Task: estimate the r2SCAN+rVV10 result for Ag5Au3Hg4P8 in P2/m.
Answer: crystal density 8.58 g/cm³, formation energy with respect to competing phases 14 meV atom⁻¹ and crystal binding energy relative to isolated atoms 3.00 eV/atom

Q: What does r2SCAN+rVV10 give for K2ZnBr4 in P21?
A: The crystal density is 3.43 g/cm³, the formation energy with respect to competing phases is -18 meV atom⁻¹ and the crystal binding energy relative to isolated atoms is 2.95 eV/atom.

Q: What does r2SCAN give for Cs2KRhF6 in Fm-3m?
A: The crystal density is 4.66 g/cm³, the formation energy with respect to competing phases is -62 meV atom⁻¹ and the crystal binding energy relative to isolated atoms is 3.96 eV/atom.
As measured, it has a density of 4.59 g/cm³ (elpasolite, powder).

Task: estimate the PBE result for Mg2NiSi in P63/mmc.
Answer: crystal density 3.52 g/cm³, crystal binding energy relative to isolated atoms 3.37 eV/atom and Fermi-level density of states 0.39 per eV per atom

Q: What does PBE give for YH in P-3m1?
A: The crystal density is 4.28 g/cm³, the crystal binding energy relative to isolated atoms is 3.71 eV/atom and the Fermi-level density of states is 0.49 per eV per atom.

Task: estimate the PBE result for YSb(BO3)2 in R-3.
Answer: crystal density 4.40 g/cm³, formation energy with respect to competing phases 70 meV atom⁻¹ and crystal binding energy relative to isolated atoms 6.23 eV/atom

Task: estimate the r2SCAN+rVV10 result for AuTeBr7 in P-1.
Answer: crystal density 4.88 g/cm³, formation energy with respect to competing phases 17 meV atom⁻¹ and crystal binding energy relative to isolated atoms 2.14 eV/atom

Task: estimate the r2SCAN result for Mn2SbAs in Pnma.
Answer: crystal density 6.51 g/cm³, formation energy with respect to competing phases 32 meV atom⁻¹, crystal binding energy relative to isolated atoms 3.28 eV/atom and Fermi-level density of states 0.41 per eV per atom

Task: estimate the r2SCAN+rVV10 result for LaNCl in C2/m.
Answer: crystal density 4.82 g/cm³, formation energy with respect to competing phases 77 meV atom⁻¹ and crystal binding energy relative to isolated atoms 5.49 eV/atom

Task: estimate the r2SCAN result for Li3MgTaO5 in P-1.
Answer: crystal density 5.50 g/cm³ and crystal binding energy relative to isolated atoms 5.62 eV/atom

Task: estimate the r2SCAN+U result for LiVO2 in P3m1.
Answer: crystal density 3.84 g/cm³ and formation energy with respect to competing phases 40 meV atom⁻¹
When LiVO2 (R-3m) is measured, the density is 4.4 g/cm³.

Q: What does r2SCAN give for Li2Fe5S8 in P1?
A: The crystal density is 2.97 g/cm³, the formation energy with respect to competing phases is 17 meV atom⁻¹ and the crystal binding energy relative to isolated atoms is 4.07 eV/atom.

Task: estimate the r2SCAN result for KLaTcO4 in C2/m.
Answer: crystal density 5.71 g/cm³, formation energy with respect to competing phases -56 meV atom⁻¹ and crystal binding energy relative to isolated atoms 5.71 eV/atom

Q: What does r2SCAN give for LiVN2F4 in I-4?
A: The crystal density is 2.57 g/cm³, the formation energy with respect to competing phases is 133 meV atom⁻¹ and the crystal binding energy relative to isolated atoms is 4.74 eV/atom.

Q: What does r2SCAN give for YTiTaO6 in Cm?
A: The crystal density is 5.91 g/cm³, the formation energy with respect to competing phases is 21 meV atom⁻¹ and the crystal binding energy relative to isolated atoms is 7.22 eV/atom.

Task: estimate the r2SCAN result for Li5Pt3 in R-3m.
Answer: crystal density 9.71 g/cm³, formation energy with respect to competing phases 48 meV atom⁻¹, crystal binding energy relative to isolated atoms 3.65 eV/atom and Fermi-level density of states 0.23 per eV per atom

Task: estimate the r2SCAN+rVV10 result for Li3Ni2Mn3O8 in C2/m.
Answer: crystal density 5.15 g/cm³, formation energy with respect to competing phases 65 meV atom⁻¹ and crystal binding energy relative to isolated atoms 4.91 eV/atom

Task: estimate the r2SCAN result for UTi4C2N3 in R-3m.
Answer: crystal density 7.77 g/cm³, formation energy with respect to competing phases 34 meV atom⁻¹, crystal binding energy relative to isolated atoms 6.85 eV/atom and Fermi-level density of states 0.48 per eV per atom

Q: What does r2SCAN+rVV10 give for Cu2B2SeS3 in C2?
A: The crystal density is 4.61 g/cm³, the formation energy with respect to competing phases is 17 meV atom⁻¹ and the crystal binding energy relative to isolated atoms is 4.47 eV/atom.

Task: estimate the r2SCAN+U+rVV10 result for CsNiCl3 in Pm-3m.
Answer: crystal density 4.17 g/cm³ and formation energy with respect to competing phases 75 meV atom⁻¹

Q: What does r2SCAN+rVV10 give for B2SeS in R3m?
A: The crystal density is 3.68 g/cm³, the formation energy with respect to competing phases is 38 meV atom⁻¹ and the crystal binding energy relative to isolated atoms is 4.90 eV/atom.

Q: What does r2SCAN give for Li2AgAsSe4 in I-4?
A: The crystal density is 4.28 g/cm³, the formation energy with respect to competing phases is 31 meV atom⁻¹ and the crystal binding energy relative to isolated atoms is 2.96 eV/atom.

Task: estimate the r2SCAN result for inverse Heusler Ti2MnAl.
Answer: crystal density 4.69 g/cm³, formation energy with respect to competing phases -71 meV atom⁻¹, crystal binding energy relative to isolated atoms 4.42 eV/atom and Fermi-level density of states 0.05 per eV per atom

Q: What does r2SCAN+rVV10 give for AgBiSe2 in P3m1?
A: The crystal density is 7.24 g/cm³, the formation energy with respect to competing phases is 33 meV atom⁻¹ and the crystal binding energy relative to isolated atoms is 3.08 eV/atom.
Measurements on AgBiSe2 (P-3m1) find a density of 7.95 g/cm³ (300 K, X-ray density).